Calculated properties

According to r²SCAN+rVV10 shifted to the HSE06 gap, orthorhombic SnK2Br4 (#18) has a refractive index at 589 nm (along a) of 1.98, a refractive index at 589 nm (along b) of 2.01 and a refractive index at 589 nm (along c) of 2.02.
According to r²SCAN shifted to the HSE06 gap, CoInTiS3 (P21/m) has a refractive index at 589 nm (at 10° from a) of 3.38, a refractive index at 589 nm (along b) of 3.79 and a refractive index at 589 nm (at 36° from c) of 4.77.
According to r²SCAN+rVV10 shifted to the HSE06 gap, RbK2AgBr4 (Cmcm) has a refractive index at 589 nm (along a) of 1.74, a refractive index at 589 nm (along b) of 1.73 and a refractive index at 589 nm (along c) of 1.71.
According to r²SCAN+rVV10 shifted to the HSE06 gap, monoclinic Lu5KSe8 (#12) has a refractive index at 589 nm (at 11° from c) of 2.55, a refractive index at 589 nm (at 25° from a) of 2.63 and a refractive index at 589 nm (along b) of 2.69.
At the r²SCAN shifted to the HSE06 gap level, CaB2C2 (I4/mcm) shows a refractive index at 589 nm (across c) of 7.13 and a refractive index at 589 nm (along c) of 4.77.
At the r²SCAN+rVV10 shifted to the HSE06 gap level, triclinic FrCl4 (#1) shows a refractive index at 589 nm (at 40° from c) of 1.61, a refractive index at 589 nm (at 50° from a) of 2.00 and a refractive index at 589 nm (at 47° from b) of 2.87.
According to r²SCAN shifted to the HSE06 gap, CaLa2F8 (C2/m) has a refractive index at 589 nm (at 42° from a) of 1.55, a refractive index at 589 nm (along b) of 1.57 and a refractive index at 589 nm (at 20° from c) of 1.57.
At the r²SCAN+U shifted to the HSE06 gap level, rhombohedral Ta3TiO6 (#148) shows a refractive index at 589 nm (across c) of 3.22 and a refractive index at 589 nm (along c) of 2.90.
According to r²SCAN shifted to the HSE06 gap, trigonal Mo2ZnBaO8 (#164) has a refractive index at 589 nm (across c) of 1.93 and a refractive index at 589 nm (along c) of 1.91.
According to r²SCAN+U shifted to the HSE06 gap, rhombohedral AuCoO2 (#166) has a refractive index at 589 nm (across c) of 4.49 and a refractive index at 589 nm (along c) of 3.41.
Measurements on CdSe (P63mc) find a refractive index of 2.5481 (at 1013.9 nm, in the basal plane, 298 K). Measurements on CdSe (hexagonal, P63mc) find a refractive index of 2.471 (single crystal, at 3390 nm, along c). At the r²SCAN+rVV10 shifted to the HSE06 gap level, rhombohedral cadmium(II) selenide (#160) shows a refractive index at 589 nm (across c) of 2.66 and a refractive index at 589 nm (along c) of 2.68.
At the r²SCAN+rVV10 shifted to the HSE06 gap level, tetragonal BiCaSr2N (#123) shows a refractive index at 589 nm (across c) of 3.59 and a refractive index at 589 nm (along c) of 3.46.
According to r²SCAN+rVV10 shifted to the HSE06 gap, C16H13NO (P-1) has a refractive index at 589 nm (at 39° from a) of 1.60, a refractive index at 589 nm (at 32° from b) of 2.08 and a refractive index at 589 nm (at 23° from c) of 2.59.
At the r²SCAN shifted to the HSE06 gap level, Nd2AlO3N (I4mm) shows a refractive index at 589 nm (across c) of 2.45 and a refractive index at 589 nm (along c) of 2.32.
According to r²SCAN+U shifted to the HSE06 gap, monoclinic TiCrO4 (#13) has a refractive index at 589 nm (at 28° from a) of 3.05, a refractive index at 589 nm (at 26° from c) of 2.73 and a refractive index at 589 nm (along b) of 3.20.
According to r²SCAN shifted to the HSE06 gap, LiEuP3O9 (P-1) has a refractive index at 589 nm (at 30° from a) of 1.60, a refractive index at 589 nm (at 43° from c) of 1.62 and a refractive index at 589 nm (at 45° from b) of 1.64.
At the r²SCAN+U shifted to the HSE06 gap level, BaMn2FeSi2O9 (C2) shows a refractive index at 589 nm (at 17° from a) of 1.93, a refractive index at 589 nm (along b) of 2.00 and a refractive index at 589 nm (at 11° from c) of 2.07.
At the r²SCAN+rVV10 shifted to the HSE06 gap level, monoclinic AgH4Te (#12) shows a refractive index at 589 nm (at 44° from c) of 2.25, a refractive index at 589 nm (at 12° from a) of 2.51 and a refractive index at 589 nm (along b) of 2.50.
At the r²SCAN shifted to the HSE06 gap level, monoclinic Sn3TlNa5 (#14) shows a refractive index at 589 nm (at 7° from c) of 3.52, a refractive index at 589 nm (along b) of 3.51 and a refractive index at 589 nm (nearly perpendicular to the bc plane) of 4.23.
At the r²SCAN+rVV10 shifted to the HSE06 gap level, tetragonal NdTeO3Br (#129) shows a refractive index at 589 nm (across c) of 3.35 and a refractive index at 589 nm (along c) of 2.53.
At the r²SCAN+rVV10 shifted to the HSE06 gap level, triclinic C22H10Cl4N2 (#2) shows a refractive index at 589 nm (at 42° from c) of 2.14, a refractive index at 589 nm (at 18° from b) of 2.27 and a refractive index at 589 nm (at 30° from a) of 2.84.
At the r²SCAN+rVV10 shifted to the HSE06 gap level, rhombohedral NpNa3Cl6 (#148) shows a refractive index at 589 nm (across c) of 1.62 and a refractive index at 589 nm (along c) of 1.67.
According to r²SCAN+rVV10 shifted to the HSE06 gap, monoclinic AlCs3Te3 (#14) has a refractive index at 589 nm (along b) of 2.22, a refractive index at 589 nm (nearly perpendicular to the bc plane) of 2.24 and a refractive index at 589 nm (at 3° from c) of 2.28.
At the r²SCAN+rVV10 shifted to the HSE06 gap level, monoclinic C6H18F4GeP2 (#14) shows a refractive index at 589 nm (at 8° from a) of 1.62, a refractive index at 589 nm (nearly perpendicular to the ab plane) of 1.63 and a refractive index at 589 nm (along b) of 1.63.
At the r²SCAN+rVV10 shifted to the HSE06 gap level, orthorhombic AgCs4Br3 (#65) shows a refractive index at 589 nm (along a) of 1.93, a refractive index at 589 nm (along b) of 1.92 and a refractive index at 589 nm (along c) of 2.01.
At the r²SCAN shifted to the HSE06 gap level, monoclinic LiGeSbO5 (#15) shows a refractive index at 589 nm (nearly perpendicular to the bc plane) of 1.81, a refractive index at 589 nm (along b) of 1.82 and a refractive index at 589 nm (at 9° from c) of 1.83.
At the r²SCAN+rVV10 shifted to the HSE06 gap level, monoclinic Ga3Cu3Te4Se2 (#5) shows a refractive index at 589 nm (at 46° from a) of 3.69, a refractive index at 589 nm (along b) of 3.71 and a refractive index at 589 nm (at 37° from c) of 3.77.
At the r²SCAN+U+rVV10 shifted to the HSE06 gap level, FeTe3O7Cl (P21/c) shows a refractive index at 589 nm (at 19° from a) of 2.08, a refractive index at 589 nm (along b) of 2.20 and a refractive index at 589 nm (at 40° from c) of 2.25.
According to r²SCAN+rVV10 shifted to the HSE06 gap, monoclinic SiBrCl (#9) has a refractive index at 589 nm (along b) of 1.84, a refractive index at 589 nm (perpendicular to the bc plane) of 1.92 and a refractive index at 589 nm (along c) of 2.06.
At the r²SCAN shifted to the HSE06 gap level, BaPr2MnS5 (I4/mcm) shows a refractive index at 589 nm (across c) of 2.76 and a refractive index at 589 nm (along c) of 2.80.
According to r²SCAN+rVV10 shifted to the HSE06 gap, triclinic C7H8O9PbS (#2) has a refractive index at 589 nm (at 34° from a) of 1.64, a refractive index at 589 nm (at 24° from c) of 1.92 and a refractive index at 589 nm (at 32° from b) of 2.04.
At the r²SCAN+rVV10 shifted to the HSE06 gap level, trigonal NpNaKCl6 (#163) shows a refractive index at 589 nm (across c) of 1.68 and a refractive index at 589 nm (along c) of 1.67.